We ran DFT (LDA) on an indium atom occupying a boron lattice site in NaBTiO<sub>4</sub> [I-4, no. 82] (1 in 5) (remark: doubtful: it includes the strain energy of another functional's geometry) and found that its substitutional energy is 3.70 eV.

When Si substituting for Fe in L12 FePt3 [Pm-3m] (1 in 8) is calculated with TM (remark: not the ground state; doubtful: it includes the strain energy of another functional's geometry), the substitutional energy is -0.62 eV.

When a titanium atom occupying a lanthanum lattice site in LiLa<sub>2</sub>FeO<sub>6</sub> [R-3, no. 148] (1 in 8) is calculated with r2SCAN+rVV10 (remark: not the ground state), the substitutional energy is 2.66 eV.

When a gold atom occupying a zinc lattice site (site 2 of 3) in Ca<sub>2</sub>Pt<sub>3</sub>PdZn<sub>4</sub> [P-4m2, no. 115] (1 in 16) is calculated with DFT-PBEsol, the substitutional energy is 0.54 eV.

We ran MACE-MPA-0 (machine-learned potential) on a cadmium atom occupying a zinc lattice site in Cu<sub>2</sub>ZnSnS<sub>4</sub> (CZTS) [Pmn2<sub>1</sub>, no. 31] (1 in 4) and found that its substitutional energy is 0.41 eV.

We ran DFT (LDA) on a cadmium atom occupying a silver lattice site in AgCNS [Pnnm, no. 58] (1 in 8) (remark: doubtful: it includes the strain energy of another functional's geometry) and found that its substitutional energy is 1.04 eV.

When a cadmium atom occupying an iron lattice site in Heusler FeCo<sub>2</sub>Ga (1 in 8) is calculated with DFT-PBEsol, the substitutional energy is 1.61 eV.

When a tantalum atom occupying a titanium lattice site (site 1 of 2) in Ti<sub>3</sub>Rh [Cmcm, no. 63] (1 in 24) is calculated with DFT-PBEsol, the substitutional energy is 0.22 eV.

When a lithium atom occupying a magnesium lattice site in Ba<sub>3</sub>Mg<sub>2</sub>Al<sub>7</sub> [C2/m, no. 12] (1 in 6) is calculated with MACE-MPA-0 (machine-learned potential), the substitutional energy is -0.10 eV.

When Zr substituting for Ti in TiV3In2C2 [P3m1] (1 in 4) is calculated with DFT-PBEsol, the substitutional energy is 0.45 eV.

When Zn substituting for Al (site 1 of 3) in GaAl3Sb4 [Cc] (1 in 12) is calculated with DFT-r2SCAN, the substitutional energy is 0.70 eV.

We ran DFT (LDA) on a chlorine atom occupying a selenium lattice site (next to 1 Ti and 2 Zr) in ordered Zr<sub>0.5</sub>Ti<sub>0.5</sub>Se<sub>2</sub> [P2/m, no. 10] (1 in 16) (remark: doubtful: it includes the strain energy of another functional's geometry) and found that its substitutional energy is -1.19 eV.

When Mo substituting for Ti in B2 TiRu [Pm-3m] (1 in 16) is calculated with DFT-PBEsol (remark: doubtful), the substitutional energy is 2.00 eV.

When Ru substituting for Fe in LiFeAl2O6 [C2/m] (1 in 5) is calculated with DFT-PBEsol (remark: not the ground state; doubtful: two programs disagree under PBEsol), the substitutional energy is 1.21 eV.

We ran PET-MAD-S 1.6 (machine-learned potential) on a zinc atom occupying a silver lattice site in Pt<sub>3</sub>Ag [I4/mmm, no. 139] (1 in 8) and found that its substitutional energy is -1.39 eV.

We ran DFT-PBEsol on a zirconium atom occupying a niobium lattice site (3-fold site) in Nb<sub>3</sub>GaC<sub>2</sub> [P6<sub>3</sub>/mmc, no. 194] (1 in 24) and found that its substitutional energy is -0.39 eV.